Simulation summary

Calculations on PdAu5In2 [Pbam] with PET-MAD-S 1.6 (machine-learned potential) yield a bulk modulus of 107 GPa.